Calculations on a C atom (in C3H8HfN; bonded to 3 H and C) of the adsorbed product of the step O-H* + (O)2Hf(NEtMe)2* → (O)3Hf(NEtMe)* + HNEtMe (earlier: Hf(NEtMe)4 binds at O-H and loses NEtMe as HNEtMe, then the grafted group loses NEtMe as HNEtMe to another O-H) on a-SiO$_2$ with OH coverage of 4.1 nm⁻² (adsorbed at a surface density of 0.69 × 10¹⁴ per cm²) with PBEsol ΔSCF on r²SCAN+rVV10 geometries (remark: not checked against measurements; one small patch, and a learned potential made the glass; the surface is metastable, as it has a lower form; the product may have lower forms) yield a core-level C 1s binding-energy shift (relative to C bonded to 3 H and C in gaseous Hf(NEtMe)4) of 0.33 eV.